Computed values

Calculations on a neutral V_P center (site 7 of 8) in GaAlP2 (gallium aluminum phosphide) (space group P3m1) (48-atom cell) with DFT (LDA) (remark: doubtful: the moment doesn't fit the electron count, so bands are partly filled on this k-mesh) yield a total spin magnetic moment of the cell of 0.872 μ_B and a largest local magnetic moment (spin contribution) of 0.158 μ_B.

With TASK, we obtain for a Cd_V center in tetragonal scheelite bismuth orthovanadate (1 in 4) a total spin magnetic moment of the cell of 1 μ_B and a largest local magnetic moment (spin contribution) of 0.237 μ_B.

Calculations on a Br_Se center (3-fold site) in AgSe3I (space group Pmna) (1 in 24) with TPSSh (remark: doubtful: a hybrid seldom loses a moment, so this one has probably kept a false state from its start) yield a total spin magnetic moment of the cell of 0.000 μ_B and a largest local magnetic moment (spin contribution) of 0.000 μ_B.

Calculations on a Sb_Ni center in nickel(II) tungstate (space group P2/c) (1 in 4) with DFT-PBEsol (remark: not the ground state) yield a total spin magnetic moment of the cell of 5 μ_B and a largest local magnetic moment (spin contribution) of 1.417 μ_B.

Calculations on Pb substituting for Sr in BaSrMnO4 (space group I4mm) (1 in 4) with r2SCAN+rVV10 yield a total spin magnetic moment of the cell of 0.000 μ_B and a largest local magnetic moment (spin contribution) of 2.575 μ_B.

With DFT (r2SCAN), we obtain for a neutral F vacancy (4-fold site) in KLi2F3 (space group I4/mmm) (54-atom cell) a total spin magnetic moment of the cell of 1 μ_B and a largest local magnetic moment (spin contribution) of 0.019 μ_B.

Calculations on a Nb_Pb center in rock-salt lead sulphide (1 in 16) with DFT (r2SCAN) yield a total spin magnetic moment of the cell of 3.002 μ_B and a largest local magnetic moment (spin contribution) of 2.073 μ_B.

With DFT (LDA), we obtain for a neutral V_Ga center (next to 3 As and 1 P) in Ga3Al3PAs5 (space group Pm) (24-atom cell) (remark: doubtful) a total spin magnetic moment of the cell of 0.000 μ_B and a largest local magnetic moment (spin contribution) of 0.000 μ_B.

Calculations on V substituting for Ti (next to 8 Rh and 4 Ti) in Ti3IrRh2 (space group P4/mmm) (1 in 12) with HISS (remark: doubtful) yield a total spin magnetic moment of the cell of 4.119 μ_B.

With r2SCAN+rVV10, we obtain for a neutral Ga_P center in Ga4Al2PAs5 (space group R3) (48-atom cell) (remark: doubtful: the moment doesn't fit the electron count, so bands are partly filled on this k-mesh) a total spin magnetic moment of the cell of 1.501 μ_B and a largest local magnetic moment (spin contribution) of 0.171 μ_B.

Calculations on an O_N center in Ca2NiN2 (calcium nickel nitride) (space group I4/mmm) (1 in 12) with DFT-PBEsol (remark: doubtful: it relaxed to a cell whose proportions differ from the given one's by over 8%) yield a total spin magnetic moment of the cell of 0.934 μ_B and a largest local magnetic moment (spin contribution) of 0.943 μ_B.

Calculations on a neutral V interstitial in InMnVF6 (space group P312) (27-atom cell) with TASK yield a total spin magnetic moment of the cell of 26 μ_B and a largest local magnetic moment (spin contribution) of 4.685 μ_B.

Calculations on an As_S center (site 4 of 4) in Hf2SnS4Se2 (space group P3m1) (1 in 16) with DFT-PBEsol (remark: doubtful: the moment doesn't fit the electron count, so bands are partly filled on this k-mesh) yield a total spin magnetic moment of the cell of 0.750 μ_B and a largest local magnetic moment (spin contribution) of 0.297 μ_B.

With DFT (r2SCAN), we obtain for a neutral O vacancy (next to 2 Sb and 1 V) in SbVO4 (space group I41md) (24-atom cell) a total spin magnetic moment of the cell of 6.023 μ_B and a largest local magnetic moment (spin contribution) of 1.570 μ_B.

With DFT (r2SCAN), we obtain for a neutral V_Zn center (site 3 of 6) in MgZn6S7 (magnesium zinc sulfide) (space group R3m) (42-atom cell) (remark: doubtful: the moment doesn't fit the electron count, so bands are partly filled on this k-mesh) a total spin magnetic moment of the cell of 0.894 μ_B and a largest local magnetic moment (spin contribution) of 0.146 μ_B.

Calculations on an Er-for-Pb substitution in PbO (space group P4/nmm, No. 129) (1 of 16 replaced) with HISS (remark: doubtful: the run may have ended in a false, metastable or unconverged electronic or spin state) yield a total spin magnetic moment of the cell of 2.5 μ_B and a largest local magnetic moment (spin contribution) of 2.382 μ_B.

Calculations on a neutral Vac_O center (site 3 of 4) in ScAgV2O7 (scandium silver vanadium oxide) (space group C2) (33-atom cell) with AM05+U yield a total spin magnetic moment of the cell of 2 μ_B and a largest local magnetic moment (spin contribution) of 0.959 μ_B.

With DFT-PBEsol, we obtain for a P_O center in lithia (space group P42/mnm) (1 in 8) (remark: doubtful: the moment doesn't fit the electron count, so bands are partly filled on this k-mesh) a total spin magnetic moment of the cell of 0.607 μ_B and a largest local magnetic moment (spin contribution) of 0.194 μ_B.

With PBEsol+U, we obtain for a Mg_Li center in lithium manganese dioxide (space group Fddd) (1 in 8) a total spin magnetic moment of the cell of 1 μ_B and a largest local magnetic moment (spin contribution) of 4.549 μ_B.

With EV93, we obtain for a Sr_Mg center in MgVI4 (magnesium vanadium iodide) (space group R-3m) (1 in 4) a total spin magnetic moment of the cell of 11.99 μ_B and a largest local magnetic moment (spin contribution) of 2.677 μ_B.

With r2SCAN+rVV10, we obtain for P substituting for O (site 2 of 3) in Ba2In2O5 (space group Ima2) (1 in 20) a total spin magnetic moment of the cell of 1 μ_B and a largest local magnetic moment (spin contribution) of 0.468 μ_B.

Calculations on a neutral V_Cd center (site 3 of 7) in Cd7ZnS5Se3 (space group P3m1) (48-atom cell) with r2SCAN+rVV10 (remark: doubtful: the moment doesn't fit the electron count, so bands are partly filled on this k-mesh) yield a total spin magnetic moment of the cell of 0.812 μ_B and a largest local magnetic moment (spin contribution) of 0.150 μ_B.

With AM05, we obtain for P substituting for C in TiSiC2 (space group P-4m2) (12.5% P) (remark: doubtful) a total spin magnetic moment of the cell of 0.003 μ_B and a largest local magnetic moment (spin contribution) of 0.001 μ_B.

Calculations on a neutral V_B center (site 1 of 2) in InAl3B2P6 (space group P3m1) (36-atom cell) with DFT-PBEsol (remark: doubtful: the moment doesn't fit the electron count, so bands are partly filled on this k-mesh) yield a total spin magnetic moment of the cell of 0.622 μ_B and a largest local magnetic moment (spin contribution) of 0.128 μ_B.

With vdW-DF2, we obtain for a N_O center (next to 2 Ge and 1 Ti) in TiGeO4 (space group Pmc21) (1 in 16) a total spin magnetic moment of the cell of 1 μ_B and a largest local magnetic moment (spin contribution) of 0.535 μ_B.

With HLE16, we obtain for a Sn_Al center in sodalite-type C4A3 (1 in 12) a total spin magnetic moment of the cell of 0.999 μ_B and a largest local magnetic moment (spin contribution) of 0.339 μ_B.

With DFT-PBEsol, we obtain for Bi substituting for Se (site 1 of 2) in HfZr3S6Se2 (space group Cm) (12.5% Bi) (remark: doubtful: the moment doesn't fit the electron count, so bands are partly filled on this k-mesh) a total spin magnetic moment of the cell of 0.656 μ_B and a largest local magnetic moment (spin contribution) of 0.252 μ_B.

Calculations on a Na_Sn center in rutile stannic oxide (space group P42/mnm) (6.25% Na) with DFT (r2SCAN) (remark: doubtful) yield a total spin magnetic moment of the cell of 3 μ_B and a largest local magnetic moment (spin contribution) of 0.489 μ_B.

With mTASK, we obtain for a Mg_Al center in aluminum orthovanadate (space group P2/c) (1 in 4) a total spin magnetic moment of the cell of 1 μ_B and a largest local magnetic moment (spin contribution) of 0.460 μ_B.

With DFT-PBEsol, we obtain for a Te_Sb center in CsSnSb (cesium tin antimonide) (space group P63mc) (1 in 8) (remark: doubtful: the moment doesn't fit the electron count, so bands are partly filled on this k-mesh) a total spin magnetic moment of the cell of 0.667 μ_B and a largest local magnetic moment (spin contribution) of 0.068 μ_B.

Calculations on a Mo_Te center in alpha-tellurium(IV) oxide (space group P41212) (12.5% Mo) with DFT (r2SCAN) yield a total spin magnetic moment of the cell of 2 μ_B.

With TASK, we obtain for Si substituting for O (next to 4 Ca) in Ca2Nb2O7 (space group Fd-3m) (1 in 28) (remark: doubtful: the moment doesn't fit the electron count, so bands are partly filled on this k-mesh) a total spin magnetic moment of the cell of 2.222 μ_B and a largest local magnetic moment (spin contribution) of 0.712 μ_B.